First-principles data

GGA-PBEsol gives Ti4GaSiC2 in P-6m2 a DOS within ~0.4 eV of EF of 0.372 states/eV per atom.

GGA-PBEsol gives the point defect Cd_Ag in NiAgCu2In2 in P3m1 (sublattice concentration 1/6) a DOS within ~0.4 eV of EF of 0.332 states/eV per atom.

BEEF-vdW predicts that the point defect Vac_Co^0 (next to 4 Al and 4 Hf) in HfCo3Al2 in P-3m1 (36-atom simulation cell) has a DOS within ~0.4 eV of EF of 0.529 states/eV per atom, a spin polarisation of the electronic states near the Fermi level of 20.52 %, a total spin magnetic moment of the cell of 3.534 μ_B and a largest atomic spin magnetic moment of 0.601 μ_B.

HSE gives Sn substituting for As in filled skutterudite LaRu4As12 in Im-3 (1 in 24) a DOS within ~0.4 eV of EF of 0.247 states/eV per atom.

HSE03 predicts that the point defect Tl_In in La3In4Ge in I4/mcm (sublattice concentration 1/16) (remark: doubtful: the cells may differ in a second way, such as a distortion that only some of them made, so their differences needn't come from the stated change) has a DOS within ~0.4 eV of EF of 0.518 states/eV per atom.

HSE gives Ta2NbW5 in P2/m a DOS within ~0.4 eV of EF of 0.507 states/eV per atom.

r²SCAN predicts that a neutral Ir-on-Ni antisite in IrNiCu2Al4 in Cmm2 (32-atom cell) has a DOS within ~0.4 eV of EF of 0.232 states/eV per atom.

optPBE-vdW predicts that Ge3Si3C2 in Pm has a DOS within ~0.4 eV of EF of 0.161 states/eV per atom.